First-principles data

r2SCAN run on Ba3Ga4O9 in P-1, (100) surface, ending in O over Ba, Ba, O and O finished: Δz of surface O (positive away from the slab center) = -0.09 Å
r2SCAN run on rock-salt HfC, (110)-oriented surface, top layer HfC, then HfC finished: Δz of surface Hf (positive away from the slab center) = -0.15 Å, Δz of surface C (positive away from the slab center) = -0.08 Å
r2SCAN run on Zr2TiAl in Fm-3m, (111) surface, ending in half a plane of Ti over Zr finished: Δz of surface Ti (positive away from the slab center) = -0.26 Å
r2SCAN run on NbNi4Rh in F-43m, (100) surface, ending in half a plane of Rh over 2 Ni finished: Δz of surface Rh (positive away from the slab center) = -0.32 Å
r2SCAN run on Ti4C3O in R-3m, (0001)-oriented surface, top layer half a plane of O, then Ti finished: Δz of surface O (positive away from the slab center) = -0.27 Å
r²SCAN+rVV10 run on AgSn2TeS3 in R-3m, (0001) surface, ending in half a plane of Sn over Te finished: Δz of surface Sn (positive away from the slab center) = -0.43 Å
r2SCAN run on Ca3MoO6 in R-3, (21-34) surface, ending in Ca over CaO3 finished: Δz of surface Ca (positive away from the slab center) = -0.23 Å
r2SCAN run on scheelite-type CaMoO4, (112)-oriented surface, top layer O, then O finished: Δz of surface O (positive away from the slab center) = -0.04 Å
r2SCAN run on MoN in P63/mmc, (10-11)-oriented surface, top layer half a plane of Mo, then Mo and N finished: Δz of surface Mo (positive away from the slab center) = -0.15 Å
r²SCAN+rVV10 run on ScSe5 in Cmcm, (010)-oriented surface, top layer 2 Se, then ScSe finished: Δz of surface Se (positive away from the slab center) = 0.03 Å
r2SCAN run on cubic Nb3Sn, (100)-oriented surface, top layer half a plane of Nb, then Nb2Sn finished: Δz of surface Nb (positive away from the slab center) = -0.17 Å
r2SCAN run on L21 ScNi2Al, (100)-oriented surface, top layer half a plane of Ni, then ScAl finished: Δz of surface Ni (positive away from the slab center) = -0.27 Å
r2SCAN run on Ta5Ge3 in I4/mcm, (100)-oriented surface, top layer Ta, then Ge finished: Δz of surface Ta (positive away from the slab center) = -0.28 Å
r2SCAN run on VRh2Zn in Pmmm, (010)-oriented surface, top layer half a plane of Rh, then Zn finished: Δz of surface Rh (positive away from the slab center) = -0.21 Å
r²SCAN+rVV10 run on K2OsCOBr5 in Pnma, (011)-oriented surface, top layer O, then KBr finished: Δz of surface O (positive away from the slab center) = 0.33 Å
r²SCAN+rVV10 run on SmSI in R-3m, (0001)-oriented surface, top layer I, then Sm finished: Δz of surface I (positive away from the slab center) = 0.00 Å
r2SCAN run on Hf5Te4 in I4/m, (100)-oriented surface, top layer Te, then Hf finished: Δz of surface Te (positive away from the slab center) = 0.02 Å
r2SCAN run on GaTi8N4 in I4/m, (001)-oriented surface, top layer GaTi8N4, then GaTi8N4 finished: Δz of surface Ga (positive away from the slab center) = -0.28 Å, Δz of surface Ti (positive away from the slab center) = -0.09 Å, Δz of surface N (positive away from the slab center) = -0.04 Å
r2SCAN run on VCoB3 in Cmcm, (001)-oriented surface, top layer VCoB3, then VCoB3 finished: Δz of surface V (positive away from the slab center) = -0.10 Å, Δz of surface Co (positive away from the slab center) = -0.16 Å
r2SCAN run on B19′ ZrCu, (010)-oriented surface, top layer ZrCu, then ZrCu finished: Δz of surface Zr (positive away from the slab center) = -0.19 Å, Δz of surface Cu (positive away from the slab center) = -0.01 Å
r2SCAN run on rhabdophane-type LaPO4, (11-20)-oriented surface, top layer half a plane of O, then half a plane of O, half a plane of La2P2, half a plane of O, 2 O, half a plane of O and LaP finished: Δz of surface O (positive away from the slab center) = -0.11 Å
r2SCAN run on TaSn2 in Fddd, (010)-oriented surface, top layer Sn, then Ta2Sn2 finished: Δz of surface Sn (positive away from the slab center) = -0.20 Å
r2SCAN run on CaZnGe in P63/mmc, (10-10)-oriented surface, top layer half a plane of Ca, then ZnGe finished: Δz of surface Ca (positive away from the slab center) = -0.07 Å
r2SCAN run on scheelite-type KReO4, (101)-oriented surface, top layer O, then O, Re and O finished: Δz of surface O (positive away from the slab center) = -0.10 Å
r²SCAN+rVV10 run on TeSe in I4/mmm, (001)-oriented surface, top layer Se, then Te finished: Δz of surface Se (positive away from the slab center) = -0.07 Å
r2SCAN run on NiIrO4 in I41md, (110)-oriented surface, top layer 2 O, then NiIr finished: Δz of surface O (positive away from the slab center) = 0.15 Å
r²SCAN+rVV10 run on Te2Se in P63mc, (11-20)-oriented surface, top layer Te2Se, then Te2Se finished: Δz of surface Se (positive away from the slab center) = -0.23 Å
r2SCAN run on NiNb3S6 in P6322, (10-10)-oriented surface, top layer half a plane of Nb2S4, then NiNb2S4 finished: Δz of surface Nb (positive away from the slab center) = -0.30 Å
r2SCAN run on Y3CuAl3 in C2/m, (010)-oriented surface, top layer Y3CuAl3, then Y3CuAl3 finished: Δz of surface Y (positive away from the slab center) = -0.05 Å, Δz of surface Cu (positive away from the slab center) = -0.25 Å
r2SCAN run on Sr2YbReO6 in Fm-3m, (111)-oriented surface, top layer half a plane of Yb, then SrO3 finished: Δz of surface Yb (positive away from the slab center) = -0.20 Å
r2SCAN run on Sr3Ag2 in R-3, (01-12) surface, ending in half a plane of Sr over Sr and Ag finished: Δz of surface Sr (positive away from the slab center) = 0.06 Å
r2SCAN run on Ti2GeSi3 in C2221, (130)-oriented surface, top layer Ti2GeSi3, then Ti2GeSi3 finished: Δz of surface Ge (positive away from the slab center) = 0.07 Å, Δz of surface Si (positive away from the slab center) = -0.10 Å, Δz of surface Ti (positive away from the slab center) = -0.07 Å